{"formula": "Ag2ZnSiO4", "sg": "No. 7", "case": "+1.5% (010) biaxial strain", "xc": "DD-PBE0", "computed band gap [eV]": 2.5}